1. In26AgAs26I [R3m]: HSEsol density 5.70 g/cm³, energy above competing phases 26 meV/atom
2. Li2Te·2H2O [Cmmm]: r²SCAN+rVV10 density 2.60 g/cm³, energy above competing phases -3 meV/atom, cohesive energy 3.44 eV/atom
3. TcW8Si [P4mm]: r²SCAN density 17.27 g/cm³, energy above competing phases 77 meV/atom, cohesive energy 7.49 eV/atom, states at Fermi level 0.41 per eV per atom
4. ScPrS3 [Pnma]: r²SCAN density 4.15 g/cm³, energy above competing phases -16 meV/atom
5. K12Hg2AsTe5 [R-3m]: r²SCAN+rVV10 density 3.16 g/cm³, energy above competing phases 10 meV/atom, cohesive energy 2.41 eV/atom
6. Ni2NaSbAs2 [P63/mmc]: r²SCAN density 6.18 g/cm³, energy above competing phases 62 meV/atom, cohesive energy 3.41 eV/atom, states at Fermi level 0.42 per eV per atom
7. In2CuAgSe4 [I-4]: r²SCAN density 5.67 g/cm³, energy above competing phases 5 meV/atom, cohesive energy 3.25 eV/atom
8. ThFeO3 [Pnma]: r²SCAN+U density 8.81 g/cm³, energy above competing phases 103 meV/atom